Computed values

compound; space group; system; theory; formation enthalpy [eV]
LaYAl₂ intermetallic; Fm3̄m; neutral antisite Y on the La sublattice, 32-atom simulation cell, with respect to the elemental phases; r2SCAN; -0.02